{"compound": "Sc4AgGa2Al", "space_group": "R-3m, #166", "method": "DFT (PBEsol)", "density of states within about 0.4 eV of the Fermi energy [states/eV per atom]": 0.733}
{"compound": "LaCr2P2", "space_group": "I4/mmm", "system": "(101) surface, 7.1 Å film", "method": "PBEsol+DMFT", "maximum PM-phase persistent d-shell moment [μB]": 3.327, "maximum short-time (τ = 0) d-shell moment [μB]": 3.592}
{"compound": "PtNiCu6", "space_group": "C2/m, #12", "system": "neutral Ni(Pt), 32-atom cell", "method": "r2SCAN meta-GGA", "average outward movement of the atoms coordinating the defect site [Å]": -0.053, "maximum change in position of a host atom [Å]": 0.064}
{"compound": "Ba4PdSeI2", "space_group": "P2/m, #10", "system": "neutral Se(Pd), 32-atom cell, from the pure elements", "method": "r²SCAN+SOC", "remark": "doubtful: it includes the strain energy of another functional's geometry", "energy of formation [eV]": -3.47}
{"compound": "TiGe3O8", "space_group": "Pmmm, #47", "system": "Al(Ge) (site 2 of 3), 1 in 9", "method": "HSE06 hybrid DFT", "substitutional energy [eV]": -1.02}
{"compound": "Rh3Pt7", "system": "film, in (100) orientation,, about 14 Å thick ({110} on the underlying cubic axes), with Au for the outermost Pt", "method": "HSE06 hybrid DFT", "calculated band gap [eV]": 0.00}
{"compound": "SrSnS2F", "space_group": "P4/nmm", "method": "HSE06 hybrid DFT", "calculated band gap [eV]": 0.00}
{"compound": "BaAg3In", "system": "(100) film, about 8 Å thick", "method": "DFT (PBEsol)", "density of states within about 0.2 eV of the Fermi energy [states/eV per atom]": 0.597}
{"compound": "La4GeSb", "space_group": "P21/m, #11", "method": "r2SCAN meta-GGA", "density of states within about 0.4 eV of the Fermi energy [states/eV per atom]": 1.060}
{"compound": "TaW3S3Se5", "space_group": "Pm, #6", "system": "neutral v(W) (next to 1 S and 5 Se), 24-atom cell", "method": "r²SCAN-L", "density of states within about 0.4 eV of the Fermi energy [states/eV per atom]": 0.409}
{"compound": "GeSSe", "space_group": "Pmm2, #25", "system": "atomically thin sheet, 2 layers", "method": "HISS", "calculated band gap [eV]": 1.46}
{"compound": "alpha-diniobium carbide", "space_group": "Pnma, #62", "method": "DFT (PBEsol)", "mean atomic volume [A^3/atom]": 13.8}
{"compound": "Ba2NiP", "space_group": "R3m, #160", "method": "HISS", "density of states within about 0.4 eV of the Fermi energy [states/eV per atom]": 0.453}
{"compound": "Sc6NiGa5", "space_group": "Cmmm", "system": "(010) surface, 20.8 Å film", "method": "DFT-LDA", "remark": "doubtful: the result may have an error that comes from the set-up or the analysis", "work function Φ [eV]": 4.02}
{"compound": "PtSTe", "space_group": "Pm, #6", "system": "Se(S) (site 3 of 4), 1 in 16", "method": "PET-OMat-S (machine-learned potential)", "remark": "doubtful: it includes the strain energy of another functional's geometry", "substitutional energy [eV]": -0.16}
{"compound": "orthorhombic SrCuO2", "method": "r2SCAN meta-GGA", "density of states within about 0.4 eV of the Fermi energy [states/eV per atom]": 0.174}
{"compound": "Heusler ScPd2In", "space_group": "Fm-3m", "method": "DFT (PBEsol)", "mean atomic volume [A^3/atom]": 17.1}
{"compound": "Sc3NO3", "space_group": "P21/m, #11", "system": "Si(N), 1 in 4", "method": "r²SCAN+D3(BJ)-ATM", "net spin magnetisation per cell [μB]": 1, "maximum site-projected spin moment [μB]": 0.299}
{"compound": "In2Ga2N3As", "space_group": "Cm", "system": "(010) surface, 3.4 Å film", "method": "DFT (PBEsol)", "electron affinity [eV]": 3.69}
{"compound": "Ni5Sn7", "space_group": "I4mm", "system": "In substituting for Sn (site 3 of 3), 1 in 21", "method": "DFT-LDA", "remark": "doubtful: it includes the strain energy of another functional's geometry", "substitutional energy [eV]": -0.53}
{"compound": "RbCrC2O6", "space_group": "R-3, #148", "system": "Si(C), 1 in 8", "method": "DFT (PBEsol)", "substitutional energy [eV]": -2.08}
{"compound": "BaPd2SnSb(010) surface", "space_group": "P21/m, #11", "system": "9.3 Å film", "method": "WC", "remark": "doubtful", "density of states within about 0.2 eV of the Fermi energy [states/eV per atom]": 0.686}
{"compound": "KNiAu3C6N6", "space_group": "P312", "system": "neutral N-on-C antisite, 34-atom cell", "method": "vdW-DF2", "net spin magnetisation per cell [μB]": 3.004, "maximum site-projected spin moment [μB]": 1.588}
{"compound": "CdHg4Se4Te", "space_group": "I-4m2", "system": "(100) surface, 8.8 Å film", "method": "r²SCAN+D4", "remark": "doubtful: it includes the strain energy of another functional's geometry", "surface energy [J m⁻²]": 0.27}